formula; symmetry; system; theory; remark; result
amorphous phase of SiO2; -; one Xe atom, most stable site in a single supercell, center 3.07 Å from the nearest unperturbed host atom, shortest guest–host distance d(Xe–O) = 3.18 Å; r2SCAN+rVV10; "not checked against measurements; a learned potential made the glass"; "solution energy (relative to the free gas, negative if bound) -0.04 eV; E_sol(with ZPE) − E_sol(without ZPE) 0.01 eV"
non-crystalline In–Ga–Zn oxide with [In]:[Ga]:[Zn] = 1:3:2; -; "O atom (of a hydroxyl; neighbours Ga at 1.94 Å (which has 5 O), Zn at 2.00 Å (4 O); H at 0.969 Å; 0.97 Å from the defect) at interstitial H (charge -1; as a hydroxyl; nearest metals Ga at 2.4 Å, Zn at 2.5 Å, In at 3.1 Å, Ga at 3.4 Å and Zn at 3.7 Å)"; HSE06 ΔSCF on r2SCAN geometries; "a learned potential made the glass; it may ionize in a larger cell; metals trap two of the electrons, and in HSE06 such forms are almost never as stable as charge +1; without the cell's charged background, about 0.2 eV higher per unit of positive charge"; core-electron binding energy shift ΔCEBE of O 1s from the O mean in the defect-free film 1.05 eV
dissociative ionization of gaseous C2F5CN into CF2CF2CN + F⁺ + 2 e⁻ by electron impact; -; parent molecule: pentafluoropropionitrile; PBE0-D3(BJ)//ωB97X-D3(BJ); -; thermochemical threshold at 0 K 22.57 eV
clean RuAl(110) slab; -; B atom (bonded to 4 H and B) of intact adsorbed B2H6, coverage 1.00 × 10¹⁴ cm⁻²; PBEsol ΔSCF on r2SCAN+rVV10 geometries; "its lab check passed, but had no case like this; at best metastable, as a reacted form is lower; a charge-transfer final state, so the main line may lie higher"; B 1s binding energy (referenced to the Fermi level, calibrated to one measured line) 189.63 eV
rutile TiO2; No. 136; Pt_Ti center, Δμ_i = 0 for all elements, relative to the elemental phases; HSE06; "a hybrid suits this metal reservoir poorly; not checked against measurements"; defect formation energy of the -2 charge state for E_F at the valence band edge 14.18 eV
hydrogen-free a-SiOC containing 9 at.% carbon (Si42C10O64 cell); -; reaction Si-O + H2 → Si-H + H-O of one molecule with one Si-O bond, one bond chosen as representative, 1.63 Å long, coordination 4 O at the attacked Si and 2 Si at the leaving O, angle at that O 134°; r2SCAN on r2SCAN+rVV10 geometries; "the same calculation in r2SCAN+rVV10 missed its lab check on reaction energies; the glass is a bond-switching model"; energy change on reaction, starting from the free gas and the gas-free glass (negative when favoured) 1.76 eV
Zr5AlPb3; No. 193; cell and coordinates from the r²SCAN meta-GGA; r2SCAN + SOC; -; "ρ₀λ product along a (constant mean free path approximation) 41.9 ×10⁻¹⁶ Ω m²; product of bulk resistivity and electron mean free path for current along c, with constant mean free path 14.1 ×10⁻¹⁶ Ω m²; ratio λ/⟨σ⟩ of mean free path to direction-averaged conductivity (constant λ) 25.3 ×10⁻¹⁶ Ω m²"
filled skutterudite Co4SnSb12; -; cell and coordinates from the r²SCAN meta-GGA; LAK + Boltzmann transport with a constant mean free path; the same calculation in r2SCAN missed its lab check; "295 K Hall concentration (unsigned, from the mean Hall coefficient) 1.54 ×10²² cm⁻³; Hall mobility at 295 K divided by the mean free path in nm 1.49 cm2/V·s"
H abstraction from adsorbed SiH3OC(CH3)(CHC(CH3)(O)), giving SiH2OC(CH3)(CHC(CH3)(O))* + H*, on Ir(111); -; -; RPBE//rev-vdW-DF2; "not checked against measurements; a lower, chelated state may have been missed; a pose with a barely broken bond is lower"; reaction energy at infinite separation of the adsorbed species -1.59 eV
gaseous WBr4; -; name: tungsten tetrabromide; ωB97X-D3(BJ); -; "zero-point energy 0.091 eV; smallest harmonic wavenumber 54 1/cm; maximum harmonic vibrational wavenumber 301 1/cm"
process SiF3(NHSiH3) + NH3 → SiH3(NH2) + SiF3(NH2) in the aqueous phase; -; 1 M undissociated species in pure water, implicit solvent only; LC-ωPBE-D3(BJ)/SMD//B3LYP-D4; checked against only a few measurements; free energy of reaction ΔG_r (T = 25 °C) 0.6 kJ mol⁻¹
CCOH(ads) on Ru(0001); -; -; rev-vdW-DF2; this method missed its lab check; formation energy taking CH4(g), H2O(g) and H2(g) as reference states 2.47 eV
substitutional Sb at a site 1.8 Å below the Rh(100) surface; -; -; rev-vdW-DF2; this method missed its lab check on pure metals; "substitutional impurity formation energy (μ_Sb set by gaseous SbH3 minus 3/2 H2, μ_Rh by bulk solid Rh) -1.84 eV; segregation energy ΔE_seg referenced to a like site 3.7 Å beneath the surface (negative values favour this site) -0.14 eV"
amorphous Al2O3 with 7.2 OH per nm²; -; reaction Zr(NMe2)4 → Zr(NMe2)3* + NMe2* (Zr(NMe2)4 = tetrakis(dimethylamido)zirconium), 1.11 nm² cell, gas at 10 Pa; transition-state theory on optB88-vdW//r2SCAN+rVV10; "r2SCAN+rVV10 missed its lab check on sticking probabilities; crowded by its periodic images; includes a surface proton's move; one patch of a glass that a learned potential made; other bonds change too; the product can fall back, so it assumes a further step that takes 1 s; the saddle may be that of another motion; the slab has a lower form; with estimated vibrations"; "common logarithm of the net per-site reaction rate in s⁻¹ at 150 °C, competition from other reactions ignored -8.3; common logarithm of the net per-site reaction rate in s⁻¹ at 250 °C, competition from other reactions ignored -7.2; common logarithm of the net per-site reaction rate in s⁻¹ at 350 °C, competition from other reactions ignored -9.1; common logarithm of the net per-site reaction rate in s⁻¹ at 450 °C, competition from other reactions ignored -10.8"
amorphous Al2O3/amorphous In3GaZn2O8 heterostructure; -; "O atom (bonded to 1 H at 0.98 Å, 1 Al at 1.97 Å and 1 In at 2.06 Å; bonded to the added H; 2.0 Å into the amorphous In3GaZn2O8 from the interface) at an O vacancy with added H (charge +3; 2.2 Å into the amorphous In3GaZn2O8 from the interface) in a stack"; r2SCAN ΔSCF on HSE06 geometries; "atoms' shifts narrowly missed their lab check; one small model of the interface; includes a wider rearrangement of the stack; atoms move off their sites; the passivant doesn't stay bonded at the defect"; O 1s binding energy shift with respect to the same atom without the defect 2.72 eV
gas-phase dissociative ionization e⁻ + SiMeBr2 → SiMeBr⁺ + Br + 2 e⁻; -; -; r2SCAN-D4//ωB97X-D3(BJ); not checked against measurements; thermochemical threshold at 0 K 11.19 eV
sinoite (Si2N2O); -; P_Si center, charge 0, spin 1/2, about C1 symmetry, nucleus: Si with 1 O at 1.63 Å and 3 N at 1.71 to 1.72 Å, 2.98 Å from the atom with the most spin; PBEsol on HSE06 geometries; "this charge is never the stable one; the isotropic part lacks core polarization"; "isotropic part of the ²⁹Si hyperfine tensor 3.97 MHz; ²⁹Si dipolar hyperfine coupling T (A∥ = a_iso + 2T) -1.70 MHz"
OH-terminated a-MoO3 (4.1 OH/nm²) as a model for molybdenum native oxide; -; "reaction MoCl5 → MoCl4* + Cl* at a full inhibitor layer of 3-hexyne (bound by hexyne + H* → C6H11*; 2.7 per nm²), surface cell area 1.46 nm²"; HSE06-D3(BJ)//r2SCAN+rVV10; "not checked against measurements; an unconfirmed saddle; its electronic state is in doubt; may be too low, as electrons probably enter the slab's coarsely sampled conduction band; one patch of a glass that a learned potential made"; "energy of the transition state with respect to the separated reactants -0.90 eV; E_TS(inhibited) − E_TS(uninhibited), each at its best site -0.48 eV"
non-crystalline In–Ga–Zn oxide with [In]:[Ga]:[Zn] = 10:1:1; -; "In atom (neighbours O at 2.13, 2.15, 2.16 and 2.17 Å; H at 1.82 Å; nearest metal In at 3.17 Å; 1.82 Å from the defect) at an O vacancy holding one H (charge -1; as H on metal; the missing O was bonded to 3 In; nearest metals In at 2.1 Å, In at 2.2 Å, In at 2.3 Å, In at 2.6 Å and In at 3.6 Å)"; r2SCAN; "such values missed their lab check, which had only other elements; a learned potential made the glass; it may ionize in a larger cell; metals trap two of the electrons, and in HSE06 such forms are almost never as stable as charge +1"; "¹¹⁵In nuclear quadrupole coupling constant (C_Q) 303 MHz; EFG asymmetry parameter η 0.12"
TiO2:Sb,N (rutile, 2 Sb_Ti + 2 N_O in 8 f.u.); -; lowest-energy configuration found, relaxed at zero stress, space group Imm2, ideal rutile axes a ≤ b, single domain, clamped, 0 K; r2SCAN+rVV10 with PBEsol's Born charges and ε∞; "this method missed its lab check; functionals disagree on whether it's polar; the cell is polar, so this may be a frozen ferroelectric's response; undoped rutile TiO2 comes out much too soft"; "b-axis relative permittivity between −1 and +1 MV/cm 155; b-axis polarization induced by an electric field of 1 MV/cm 13.65 μC/cm2; ESD at 1 MV/cm along b 4.83 J/cm³"
beta-Si3N4; No. 176; Fe_Si center, charge +1, spin 5/2, about Cs symmetry, nucleus: Si with 4 N at 1.72 to 1.76 Å, 3.17 Å from the atom with the most spin; r2SCAN on HSE06 geometries; "a state with opposed spins is lower; not HSE06's ground state; the isotropic part lacks core polarization"; "isotropic part of the ²⁹Si hyperfine tensor 4.24 MHz; ²⁹Si dipolar hyperfine coupling T (A∥ = a_iso + 2T) -0.38 MHz"
Si-terminated ScSi(110) surface, CrB structure type, atomically flat and clean; -; slab cut with (Si) as the second layer, 0.60 Å beneath the top one, primitive surface mesh; r2SCAN + Boltzmann transport; this method missed its lab check on pure metals; "non-specularity 1 − p of electron scattering (0 if specular) 0.652; one surface's contribution to (ρ − ρ_0)d in a thick film, averaged over all current directions 17.29 μΩ cm nm; resistivity increase due to surface scattering times film thickness, per surface, for thick films carrying current along [001] 1.44 μΩ cm nm; resistivity increase due to surface scattering times film thickness, per surface, for thick films carrying current along [1-10] 33.23 μΩ cm nm; pre-relaxation diffuseness 1 - p of electron scattering (0 if perfectly specular) 0.652; resistivity increase due to surface scattering times film thickness, per surface, for thick films with specularity set to zero 26.51 μΩ cm nm"
non-crystalline In–Ga–Zn oxide with [In]:[Ga]:[Zn] = 2:1:1; -; "O atom (neighbours In at 2.09 Å (which has 5 O), In at 2.11 Å (5 O), In at 2.19 Å (6 O); H at 2.28 Å; 2.28 Å from the defect) at an O vacancy holding two H (charge 0; as two H on metals; the missing O was bonded to 1 In, 1 Ga and 1 Zn; nearest metals Zn at 1.5 Å, Ga at 2.0 Å, In at 2.2 Å, Ga at 2.8 Å and Zn at 3.7 Å)"; LAK on r2SCAN geometries; "such values missed their lab check; a learned potential made the glass; the sign means little, as η is near 1"; "C_Q(¹⁷O) 2.67 MHz; EFG asymmetry parameter η 0.88"
splitting of chemisorbed MoI4 into adsorbed MoI3 and an iodine adatom on Si-terminated MoSi2(112) with the tetragonal structure; -; -; RPBE//rev-vdW-DF2; "it probably has a faster way to split; no saddle, as the path falls straight to the products; further bonds break past the saddle"; "barrier along the proposed path, relative to the adsorbed reactant 0.06 eV; top of the proposed energy profile, with the gas-phase reactant as the zero of energy -1.60 eV"
Li; Im-3m; -; LAK; not checked against measurements; "Sharvin conductance per unit area through the (001) plane 0.775 ×10¹⁵ S/m²; Sharvin conductance per unit area through the (110) plane 0.769 ×10¹⁵ S/m²; Sharvin conductance per unit area through the (111) plane 0.793 ×10¹⁵ S/m²; ⟨G/A⟩ in the ballistic limit, averaged over all plane normals 0.776 ×10¹⁵ S/m²"
amorphous InGaZnO4 surface with OH at an areal density of 6.9 nm⁻²; -; "surface O atom (bonded to Zn and Ga, and to C of the adsorbate; 0.5 Å below the adsorbate-free surface's top heavy atom) beside intact adsorbed C2H4, coverage 0.86 × 10¹⁴ cm⁻²"; r2SCAN+rVV10; "one small patch, and a learned potential made the glass; the surface is metastable, as it has a lower form; a bond of the surface opens"; "O–Zn bond length 1.92 Å; O–Ga bond length 1.97 Å; bond length between surface O and adsorbate C 1.44 Å"
Al3Ta; I4/mmm; (213) surface, outer planes as cut: Al/Al/Ta/Al at depths of 0.0/0.4/0.7/1.1 Å, axes: 3.8 × 3.8 × 8.6 Å; r2SCAN+rVV10//rev-vdW-DF2; not checked against measurements; surface energy γ (at mid-range chemical potentials) 2.14 J/m2
loss of a C atom from CCHCHC* to give CHCHC* + C* on an Al-terminated θ-CuAl2(001) slab; -; -; harmonic transition-state theory on optB88-vdW//rev-vdW-DF2; the same calculation in rev-vdW-DF2 missed its lab check on barriers; "log10(k_1/s⁻¹), forward step, T = 200 °C 1.0; log10(k_1/s⁻¹), forward step, T = 300 °C 3.2; log10(k_1/s⁻¹), forward step, T = 400 °C 4.6; log10 of the site-normalized backward rate constant in s⁻¹ at unit coverages, 300 °C 3.9"
C2 adsorbed on Si/Ti-terminated C54-TiSi2(131) (axes a < b < c); -; -; rev-vdW-DF2; -; "minimum bond length from adsorbed-species carbon to surface titanium 2.02 Å; minimum bond length from adsorbed-species carbon to surface silicon 1.98 Å; C–C bond length in the adsorbate 1.38 Å"
interstitial-type H defect in an electrode/dielectric/electrode stack of Mo(110) and amorphous Al2O3; -; interface #1, 1.3 Å from the electrode's outermost atomic layer, 8.9×10¹³/cm²; r2SCAN; "one site in one model; only its sign was checked against measurements"; electron Schottky barrier shift (positive if the effective work function rises) 0.01 eV
Gd-doped wurtzite Al0.75Sc0.25N with Gd on 12.5% of cation sites; -; zero external stress, random alloy modelled by one Al30Sc12Gd6N48 SQS, no domain walls; r2SCAN; not checked against measurements; "33 component of the piezoelectric stress tensor e 2.37 C m⁻²; 31 component of the piezoelectric stress tensor e -0.71 C m⁻²; 15 component of the piezoelectric stress tensor e -0.29 C m⁻²; thin-film piezoelectric stress constant e31,f (clamped) -2.09 C m⁻²"
titanium–rhenium neutral-atom pair in isolation; -; lowest state found, E(AB) − E(A) − E(B); scalar-relativistic ωB97M-V; "not checked against measurements; lacks spin-orbit coupling, which matters here"; "V(r = 1 Å) 126.7 eV; V(r = 1.1 Å) 74.52 eV; V(r = 1.2 Å) 42.86 eV; V(r = 1.3 Å) 23.50 eV; V(r = 1.4 Å) 11.95 eV; V(r = 1.5 Å) 5.398 eV"